DFT (r2SCAN) gives InCaF$_{5}$ (C2/c) an optical permittivity ε$_{opt}$ of 2.06, an ε$_{ion}$ of 4.94, an index of refraction of 1.43, a birefringence Δn of 0.016, a normal-incidence reflectivity from ε$_{∞}$ of 0.032 and an electronic part of the polarisability (α$_{el}$) of 7.03 Å³ per formula unit.
DFT (r2SCAN) predicts that strontium tetraborate (SrB$_{4}$O$_{7}$) (Pmn2$_{1}$) has an optical permittivity ε$_{opt}$ of 3.03, an ε$_{ion}$ of 6.15, an index of refraction of 1.74, a birefringence Δn of 0.003, a normal-incidence reflectivity from ε$_{∞}$ of 0.073 and an electronic part of the polarisability (α$_{el}$) of 9.69 Å³ per formula unit. When it is measured, the refractive index is 1.7377 (at 589 nm, greatest principal value).
hybrid DFT (HSE06) gives humboldtine (FeC$_{2}$O$_{4}$·2H$_{2}$O) an optical permittivity ε$_{opt}$ of 2.55, an index of refraction of 1.60, a birefringence Δn of 0.241, a normal-incidence reflectivity from ε$_{∞}$ of 0.053 and an electronic part of the polarisability (α$_{el}$) of 9.62 Å³ per formula unit.
hybrid DFT (HSE06) predicts that AgYCaTe$_{2}$Se (Cmcm) has an optical permittivity ε$_{opt}$ of 8.02, an index of refraction of 2.83, a birefringence Δn of 0.084, a normal-incidence reflectivity from ε$_{∞}$ of 0.229 and an electronic part of the polarisability (α$_{el}$) of 27.3 Å³ per formula unit.
hybrid DFT (HSE06) gives Ca2ZnWO6 (C2/m) an optical permittivity ε$_{opt}$ of 4.18, an index of refraction of 2.04, a birefringence Δn of 0.018, a normal-incidence reflectivity from ε$_{∞}$ of 0.118 and an electronic part of the polarisability (α$_{el}$) of 14.4 Å³ per formula unit.
DFT (r2SCAN) predicts that AlGaZn$_{3}$Se$_{6}$ (R3) has an optical permittivity ε$_{opt}$ of 6.12, an ε$_{ion}$ of 3.11, an index of refraction of 2.47, a birefringence Δn of 0.034, a normal-incidence reflectivity from ε$_{∞}$ of 0.180 and an electronic part of the polarisability (α$_{el}$) of 39.7 Å³ per formula unit.
hybrid DFT (HSE06) gives Sr$_{2}$PO$_{4}$I (P2$_{1}$/c) an optical permittivity ε$_{opt}$ of 2.91, an index of refraction of 1.71, a birefringence Δn of 0.039, a normal-incidence reflectivity from ε$_{∞}$ of 0.068 and an electronic part of the polarisability (α$_{el}$) of 14.8 Å³ per formula unit.
hybrid DFT (HSE06) gives AlN (F-43m) an optical permittivity ε$_{opt}$ of 4.20, an index of refraction of 2.05, a birefringence Δn of 0.000, a normal-incidence reflectivity from ε$_{∞}$ of 0.118 and an electronic part of the polarisability (α$_{el}$) of 2.57 Å³ per formula unit. In the lab, it shows an electronic permittivity of 4.2 (zinc blende). In the lab, AlN (wurtzite, P63mc) shows a refractive index of 2.1 (at 555 nm, 300 K).
DFT (r2SCAN) gives AgScCr$_{2}$O$_{8}$·2H$_{2}$O (P$\bar{1}$) an optical permittivity ε$_{opt}$ of 4.07, an ε$_{ion}$ of 7.27, an index of refraction of 2.02, a birefringence Δn of 0.198, a normal-incidence reflectivity from ε$_{∞}$ of 0.114 and an electronic part of the polarisability (α$_{el}$) of 24.2 Å³ per formula unit.
DFT (r2SCAN) predicts that silver hexafluorotitanate (Ag$_{2}$TiF$_{6}$) (P$\bar{3}$1m) (remark: has imaginary modes) has an optical permittivity ε$_{opt}$ of 3.07, an ε$_{ion}$ of 5.97, an index of refraction of 1.75, a birefringence Δn of 0.009, a normal-incidence reflectivity from ε$_{∞}$ of 0.075 and an electronic part of the polarisability (α$_{el}$) of 12.7 Å³ per formula unit.
hybrid DFT (HSE06) gives germanium(IV) sulfate (Ge(SO$_{4}$)$_{2}$) (R3) an optical permittivity ε$_{opt}$ of 2.66, an index of refraction of 1.63, a birefringence Δn of 0.015, a normal-incidence reflectivity from ε$_{∞}$ of 0.057 and an electronic part of the polarisability (α$_{el}$) of 11.3 Å³ per formula unit.
hybrid DFT (HSE06) gives Sc2(SO4)3 (R-3c) an optical permittivity ε$_{opt}$ of 2.47, an index of refraction of 1.57, a birefringence Δn of 0.018, a normal-incidence reflectivity from ε$_{∞}$ of 0.050 and an electronic part of the polarisability (α$_{el}$) of 19.9 Å³ per formula unit.
hybrid DFT (HSE06) predicts that Nd$_{3}$WO$_{9}$B (P6$_{3}$) has an optical permittivity ε$_{opt}$ of 3.93, an index of refraction of 1.98, a birefringence Δn of 0.017, a normal-incidence reflectivity from ε$_{∞}$ of 0.108 and an electronic part of the polarisability (α$_{el}$) of 21.4 Å³ per formula unit.
hybrid DFT (HSE06) gives cupric phosphate (Cu$_{3}$(PO$_{4}$)$_{2}$) (P$\bar{1}$) an optical permittivity ε$_{opt}$ of 3.31, an index of refraction of 1.82, a birefringence Δn of 0.161, a normal-incidence reflectivity from ε$_{∞}$ of 0.084 and an electronic part of the polarisability (α$_{el}$) of 14.8 Å³ per formula unit.
hybrid DFT (HSE06) predicts that strontium stannate (SrSnO$_{3}$) (R$\bar{3}$c) has an optical permittivity ε$_{opt}$ of 3.79, an index of refraction of 1.95, a birefringence Δn of 0.023, a normal-incidence reflectivity from ε$_{∞}$ of 0.103 and an electronic part of the polarisability (α$_{el}$) of 7.63 Å³ per formula unit.
hybrid DFT (HSE06) gives Ba$_{4}$SbPO (I4mm) an optical permittivity ε$_{opt}$ of 7.21, an index of refraction of 2.69, a birefringence Δn of 0.048, a normal-incidence reflectivity from ε$_{∞}$ of 0.209 and an electronic part of the polarisability (α$_{el}$) of 38.3 Å³ per formula unit.